First-principles data

1. MgBa₂B₂S₆ (space group C2/m), neutral Ba interstitial, vs. pure elements, 33 atoms/cell: hybrid DFT (HSE06) (remark: doubtful: two programs disagree under PBEsol) energy of formation -0.65 eV
2. VHf₂S₄Te₂ (space group C2/m): HISS magnetization M 0.22 μ_B/atom